{"compound": "Ba2GaSn3", "space_group": "Cm", "system": "(20-1) surface, ending in Sn over Ba and Ga and, on the other side, ending in Sn over Ba and Sn", "method": "r²SCAN", "γ_avg [J m-2]": 0.45, "mean surface stress (fxx + fyy)/2 (tension positive) [N/m]": 0.9}
{"compound": "hexagonal Er-Zn-Tl compound ErZnTl(20-23) slab", "space_group": "P63/mmc", "system": "top layer Tl, then Er and, on the other side, top layer Zn, then Er", "method": "r²SCAN", "γ_avg [J m-2]": 1.07, "mean surface stress (fxx + fyy)/2 (tension positive) [N/m]": 1.0}
{"compound": "Ag2Mn3V3O12", "space_group": "C2/c", "system": "(010) surface, ending in Ag3O2 (out of Ag4O4) over 2 O and, on the other side, ending in AgO2 (out of Ag4O4) over 2 O", "method": "r²SCAN", "γ_avg [J m-2]": 0.68, "mean surface stress (fxx + fyy)/2 (tension positive) [N/m]": 0.8}
{"compound": "cubic Mg-Ag-Zn compound MgAg2Zn(100) slab", "space_group": "Fm-3m", "system": "top layer 2 Ag, then MgZn and, on the other side, top layer MgZn, then 2 Ag", "method": "r²SCAN", "γ_avg [J m-2]": 1.12, "mean surface stress (fxx + fyy)/2 (tension positive) [N/m]": 1.2}
{"compound": "ZrPtSn", "space_group": "F-43m", "system": "(111) surface, ending in Sn over Pt and, on the other side, ending in Zr over Pt", "method": "r²SCAN", "γ_avg [J m-2]": 1.71, "offset of the empty surface band minimum below the bulk CBM [eV]": 0.45, "mean surface stress (fxx + fyy)/2 (tension positive) [N/m]": 0.4}
{"compound": "cubic Sc3ZnO (scandium zinc oxide)", "space_group": "Pm-3m", "system": "(100) facet, top layer ScZn, then Sc2O and, on the other side, top layer Sc2O, then ScZn", "method": "r²SCAN", "γ_avg [J m-2]": 1.38, "mean surface stress (fxx + fyy)/2 (tension positive) [N/m]": 1.6}
{"compound": "tetragonal EuRhGe3 (europium rhodium germanide)", "space_group": "I4mm", "system": "(101) facet, top layer Ge, then Ge and Rh and, on the other side, top layer Eu, then Ge", "method": "r²SCAN", "γ_avg [J m-2]": 1.11, "mean surface stress (fxx + fyy)/2 (tension positive) [N/m]": 1.2}
{"compound": "orthorhombic Co3B (cobalt boride)", "space_group": "Pnma", "system": "(010) facet, top layer Co, then Co and, on the other side, top layer CoB, then Co", "method": "r²SCAN", "γ_avg [J m-2]": 2.85, "mean surface stress (fxx + fyy)/2 (tension positive) [N/m]": 1.8}
{"compound": "rhombohedral CaSc3B4O12(10-11) slab", "space_group": "R32", "system": "top layer O, then O and B and, on the other side, top layer O, then O and Sc", "method": "r²SCAN", "γ_avg [J m-2]": 0.69, "mean surface stress (fxx + fyy)/2 (tension positive) [N/m]": 1.3}
{"compound": "HfTi2Ni4Sb4", "space_group": "I-42m", "system": "(001) surface, ending in half a plane of Ni over Sb and, on the other side, ending in half a plane of Ni over HfSb2", "method": "r²SCAN", "γ_avg [J m-2]": 1.72, "mean surface stress (fxx + fyy)/2 (tension positive) [N/m]": 0.9}
{"compound": "tetragonal HfNi4P2 (hafnium nickel phosphide)", "space_group": "P42/mnm", "system": "(110) facet, top layer Hf2P2, then 2 Ni and, on the other side, top layer 2 Ni, then 2 Ni and P", "method": "r²SCAN", "γ_avg [J m-2]": 2.13, "mean surface stress (fxx + fyy)/2 (tension positive) [N/m]": 2.5}
{"compound": "cubic Ru-Al-Sn compound Ru2AlSn(111) slab", "space_group": "Fm-3m", "system": "top layer half a layer of Ru, then Al and, on the other side, top layer half a layer of Ru, then Sn", "method": "r²SCAN", "γ_avg [J m-2]": 2.31, "mean surface stress (fxx + fyy)/2 (tension positive) [N/m]": 2.3}
{"compound": "orthorhombic Y-Pd-Cu-Al compound Y2PdCuAl4(100) slab", "space_group": "Amm2", "system": "top layer YCu, then Al and, on the other side, top layer Al, then Al and YPd", "method": "r²SCAN", "γ_avg [J m-2]": 1.63, "mean surface stress (fxx + fyy)/2 (tension positive) [N/m]": 0.5}
{"compound": "tetragonal MgSn3Te4 (magnesium tin telluride)", "space_group": "P4/mmm", "system": "(100) facet, top layer half a layer of Sn2Te2, then MgSnTe2", "method": "r2SCAN+rVV10", "γ_avg [J m-2]": 0.49, "mean surface stress (fxx + fyy)/2 (tension positive) [N/m]": 0.3}
{"compound": "VMoAs2", "space_group": "Pmc21", "system": "(011) surface, ending in As over As and VMo", "method": "r²SCAN", "γ_avg [J m-2]": 1.30, "mean surface stress (fxx + fyy)/2 (tension positive) [N/m]": 2.9}
{"compound": "monoclinic Sc-Zr-Co compound Sc3Zr2Co2(100) slab", "space_group": "C2/m", "system": "top layer Sc, then Sc and Zr and, on the other side, top layer Sc, then Zr", "method": "r²SCAN", "γ_avg [J m-2]": 1.38, "mean surface stress (fxx + fyy)/2 (tension positive) [N/m]": 0.9}
{"compound": "tetragonal Ca-Pd-Ag compound Ca3PdAg2(001) slab", "space_group": "P4/mmm", "system": "top layer Ca, then Pd and, on the other side, top layer Ag, then Ca and Ag", "method": "r²SCAN", "γ_avg [J m-2]": 0.79, "mean surface stress (fxx + fyy)/2 (tension positive) [N/m]": 0.3}
{"compound": "hexagonal CuPtRhMg3Y3(0001) slab", "space_group": "P-6", "system": "top layer Y3Cu, then Mg3RhPt and, on the other side, top layer Mg3RhPt, then Y3Cu", "method": "r²SCAN", "γ_avg [J m-2]": 1.19, "mean surface stress (fxx + fyy)/2 (tension positive) [N/m]": 0.7}
{"compound": "B2 RhHf(100) slab", "system": "top layer Rh, then Hf and, on the other side, top layer Hf, then Rh", "method": "r²SCAN", "γ_avg [J m-2]": 2.33, "mean surface stress (fxx + fyy)/2 (tension positive) [N/m]": 1.0}
{"compound": "rhombohedral Bi3In3S8 (bismuth indium sulfide)", "space_group": "R-3m", "system": "(10-11) facet, top layer Bi, then In and, on the other side, top layer In, then 4 S", "method": "r2SCAN+rVV10", "γ_avg [J m-2]": 0.33, "mean surface stress (fxx + fyy)/2 (tension positive) [N/m]": 0.6}
{"compound": "BaCu2GeS4", "space_group": "P3121", "system": "(10-10) surface, ending in half a plane of S over Ge and, on the other side, ending in half a plane of S over S and Cu", "method": "r²SCAN", "γ_avg [J m-2]": 0.58, "offset of occupied surface levels above the VB edge [eV]": 0.16, "offset of the empty surface band minimum below the bulk CBM [eV]": 0.31, "mean surface stress (fxx + fyy)/2 (tension positive) [N/m]": 0.3}
{"compound": "Sc6IrTe2", "space_group": "P-62m", "system": "(11-20) surface, ending in Sc over 2 Sc and, on the other side, ending in 2 Sc over IrTe2", "method": "r²SCAN", "γ_avg [J m-2]": 0.91, "mean surface stress (fxx + fyy)/2 (tension positive) [N/m]": 0.5}
{"compound": "hexagonal GdNi4B (gadolinium nickel boride)", "space_group": "P6/mmm", "system": "(0001) facet, top layer GdNi2, then 3 Ni and, on the other side, top layer 3 Ni, then GdB2", "method": "r²SCAN", "γ_avg [J m-2]": 1.98, "mean surface stress (fxx + fyy)/2 (tension positive) [N/m]": 1.4}
{"compound": "tetragonal SrAuSi3 (strontium gold silicide)", "space_group": "I4mm", "system": "(101) facet, top layer Si, then Au and, on the other side, top layer Sr, then Si", "method": "r²SCAN", "γ_avg [J m-2]": 1.00, "mean surface stress (fxx + fyy)/2 (tension positive) [N/m]": 0.6}